At the PBEsol level, a (001) slab of VGe in No. 198 (4.8 Å slab) shows a calculated band gap of 0.0 eV.
According to r2SCAN, Ag2HfS2Te in C2/m has an energy of formation of -0.8 eV/atom.
According to r2SCAN, BaMnRhAsP in C2221 (remark: doubtful: it includes the strain energy of another functional's geometry) has an energy of mixing from BaMnRhP2 and BaMnRhAs2 in the I-4m2 structure of 79.68 meV/atom.
At the r2SCAN level, zinc substituting for tin in TiRuIrSn in No. 119 (on 1 of 8 sublattice sites) shows a lattice constant a of 4.251 Å, a lattice constant c of 6.807 Å, a mean distance from the doped site to its 12 nearest neighbours of 2.768 Å and a change in volume per atom of -1.251 %.
According to PET-OMat-S (machine-learned potential), marcasite-type NiAs2 has an energy of formation of -0.3 eV/atom.
According to AM05, Ni substituting for Zn (site 2 of 2) in CdZn3O4 in Pmm2 (1 in 12) has a calculated gap between filled and empty levels of 0.000 eV.
At the HSE06 level, PaCl4 in No. 141 shows a largest spin moment on one atom of 1.019 μB.
According to r2SCAN, the (110) surface of Y2PdGa in Fm-3m (5.0 Å film) has a mean distance to the nearest neighbour of 2.819 Å, a distance between the film's outermost nuclei of 2.683 Å and a shortest distance between two atoms of 2.744 Å.
According to TM, a (001) slab of Y2InN in No. 63 (7.2 Å slab) has a density of states within about 0.2 eV of the Fermi level of 0.632 states/eV per atom.
According to PBEsol, iridium substituting for platinum in CuAu-type NiPt (on 1 of 16 sublattice sites) has a substitution energy of 0.4 eV.
At the HSE06 level, a (100) slab of Sc5S2 in No. 15 (14.5 Å slab) shows a work function of 3.5 eV.
According to r2SCAN+rVV10, manganese substituting for cobalt in B2 CoSi (on 1 of 16 sublattice sites) (remark: doubtful: it includes the strain energy of another functional's geometry) has a substitution energy of -0.3 eV.
According to LDA, NbMo2C3 in No. 190 (remark: doubtful: it includes the strain energy of another functional's geometry) has an energy of mixing from MoC and NbC in the P-6m2 structure of 10.75 meV/atom.
At the r2SCAN+D4 level, a neutral zinc-on-strontium antisite defect (7-fold site) in Sr3Zn3Al in No. 2 (28-atom simulation cell, with respect to the elemental phases) shows a defect formation energy of 0.9 eV.
At the PBEsol level, BiIn3Se6 in P21/m shows a transverse speed of sound in a polycrystal of 1.516 km/s and an elastic Debye temperature of 168.1 K.
According to HSE06, lead substituting for magnesium in cubic MgO2 (on 1 of 16 sublattice sites) has a substitution energy of 5.5 eV.